Simulation summary

* the gas-phase dissociation NbF2 → NbF + F: ωB97M-V//ωB97X-D3(BJ) (remark: not checked against measurements) bond dissociation energy at 0 K 6.58 eV
* baddeleyite (zirconium(IV) oxide), Li incorporated on the Zr sublattice, net magnetization 1 μB (q = 0), 0 μB (q = -1): HSE06 (remark: such values missed their lab check) free-to-bound emission linewidth at 0 K (electron capture in charge state 0) 0.60 eV
* amorphous ternary oxide containing gallium and zinc in a mole ratio of 1 to 5, Zn atom (neighbours O at 1.99, 2.04, 2.09, 2.11 and 2.15 Å; nearest metal Zn at 3.01 Å; 3.95 Å from the defect) at interstitial H (charge 0; as H on metal; nearest metals Zn at 1.8 Å, Zn at 1.8 Å, Zn at 2.6 Å, Zn at 2.7 Å and Zn at 3.1 Å): r²SCAN (remark: a learned potential made the glass; the structure isn't a minimum in HSE06; the isotropic part lacks core polarization; this form is never the stable one in HSE06) a_iso(⁶⁷Zn) -10.8 MHz, zinc-67 principal hyperfine parameter A of smallest magnitude -8.8 MHz, zinc-67 principal hyperfine parameter A of intermediate magnitude -10.1 MHz, ⁶⁷Zn hyperfine tensor eigenvalue of greatest magnitude -13.6 MHz
* wurtzite ZnO (space group P63mc), Li on Zn's site, charge -1: r²SCAN distance of the lithium atom from its nominal lattice position 0.00 Å
* the reaction Ru(CH2CHCHCH)(PhEt)* → Ru(PhEt)* + CH2CHCHCH* on Ru(10-15), PhEt: ethylbenzene: harmonic transition-state theory on r2SCAN+rVV10//rev-vdW-DF2 (remark: the same calculation in rev-vdW-DF2 missed its lab check on barriers) log10 of the forward rate constant in s⁻¹ at 200 °C 8.0, log10 of the forward rate constant in s⁻¹ at 300 °C 8.9, log10 of the forward rate constant in s⁻¹ at 400 °C 9.6, log10 of the reverse rate constant in s⁻¹ at 300 °C, per site at unit coverages 6.9
* amorphous indium gallium zinc oxide with an atomic ratio of In:Ga:Zn = 2:2:1, O atom (of a hydroxyl; neighbours Ga at 1.91 Å (which has 5 O), Zn at 2.08 Å (5 O); H at 0.971 Å; 0.97 Å from the defect) at interstitial H (charge +1; as a hydroxyl; nearest metals Ga at 2.4 Å, Zn at 2.5 Å, Ga at 2.5 Å, Ga at 2.8 Å and In at 2.9 Å): HSE06 ΔSCF on r2SCAN geometries (remark: a learned potential made the glass; includes a lasting rearrangement of the glass; without the cell's charged background, about 0.2 eV higher per unit of positive charge) O 1s binding energy relative to the average for oxygen in the defect-free film 0.94 eV
* gas-phase reaction Cr(iPr-amd)3 + H2O → Cr(OH)(iPr-amd)2 + HiPr-amd, iPr-amd: N,N'-diisopropylacetamidinato: transition-state theory on ωB97M(2)//PBE0-D3(BJ) (remark: not checked against measurements; the saddle lies below the separated products; the barrier from the reactants' complex may be much higher) log10 of the pseudo-first-order rate coefficient (s⁻¹) at 200 °C under 100 Pa of the co-reactant -6.1, log10 of the pseudo-first-order rate coefficient (s⁻¹) at 300 °C under 100 Pa of the co-reactant -4.8, log10 of the pseudo-first-order rate coefficient (s⁻¹) at 400 °C under 100 Pa of the co-reactant -3.8
* LiPd2Sn (space group Fm-3m): r²SCAN (remark: not checked against measurements; the lattice has imaginary phonons at 295 K in one or more functionals) spin-summed Fermi surface area 36.9 Å⁻², Fermi velocity averaged over the Fermi surface 9.82 ×10⁵ m/s, N(E_F) 0.371 states/(eV atom)